## low-density amorphous structure of InGaZnO4 at 5.24 grams per cubic centimetre, O atom (bonded to 2 Ga and 1 Zn; 3.64 Å from the defect) at interstitial H (charge +1; as a hydroxyl; nearest metals Ga at 2.3 Å, Zn at 2.6 Å, Zn at 2.8 Å, Ga at 3.3 Å and In at 3.5 Å)
r²SCAN results
remark: not checked against measurements; a learned potential made the glass; without the cell's charged background, about 0.2 eV higher per unit of positive charge; with the core hole its sign may differ
initial-state ΔBE(O 1s) vs. the O mean in the defect-free film: 0.07 eV
change in the atom's initial-state O 1s binding energy on introducing the defect: 0.01 eV

## baddeleyite (ZrO2), Zr-site Cu (Cu_Zr), charge +2, spin 3/2, about C1 symmetry, nucleus: O with 3 Zr at 2.09 to 2.16 Å, 3.93 Å from the atom with the most spin
HSE06 results
remark: a lower, rearranged state exists; the ground state is unsure
¹⁷O A-tensor eigenvalue of smallest magnitude: 0.45 MHz
oxygen-17 hyperfine interaction tensor eigenvalue with the middle absolute value: 1.00 MHz
¹⁷O A-tensor eigenvalue of largest magnitude: -9.57 MHz
core-polarization contribution to the ¹⁷O isotropic hyperfine coupling constant: 3.00 MHz

## isolated Ru adatom on Cu(111) whose top layer contains Mo at a fraction of 1/4
RPBE results
remark: not checked against measurements; the adatom is metastable, as it's lower once it enters or rearranges the surface; it may sink or react before it hops; the added element's arrangement is assumed
activation energy for adatom hopping along the easiest direction: 0.894 eV
E_exch, barrier for swapping with a top-layer atom: 0.663 eV

## Si [Fd-3m, #227], relaxed [100] tensile loading at a fixed hydrostatic pressure of −2 GPa, stress and strain measured from equilibrium at that pressure
r²SCAN results
minimum eigenvalue of the acoustic tensor at 25% tensile strain: 11.5 GPa